Computed values

compound; space group; system; theory; remark; result
ordered NaIn0.5Ga0.5; F-43m; -; SevenNet-l3i5 (machine-learned potential); without LO-TO splitting; highest phonon wavenumber at q = 0 (without LO–TO splitting) 163 cm^-1
BaSrZr2O6; R3m; +2.25% biaxial strain in the (0001) plane; MACE-MPA-0 (machine-learned potential); -; "elastic strain energy 12.35 meV per atom; average in-plane normal stress (+ tensile, − compressive) 5.703 GPa"